Calculated properties

At the r2SCAN+rVV10 level, Tl3PbBi (I4mm) shows a theoretical band gap Eg of 0.00 eV.
At the HSE06 hybrid DFT level, pyroxene-type BiGaO3 shows a theoretical band gap Eg of 3.11 eV.
At the DFT (PBE) level, Rb2KNaTe4 (P-6m2) shows a theoretical band gap Eg of 0.26 eV.
According to HSE06 hybrid DFT, HoSI (Pmmn) (remark: 4f levels left out) has a theoretical band gap Eg of 3.35 eV.